First-principles data

formula  symmetry  system  theory  DOS within ~0.2 eV of EF [states/eV per atom]  strain energy Es [meV/atom]  stress along the uniaxial loading direction (positive for tension) [GPa]
rhombohedral Ta2W3  No. 166  under uniaxial strain of -4.5% in the [0001] direction, other dimensions fixed  r2SCAN-L  0.518  50.30  -22.70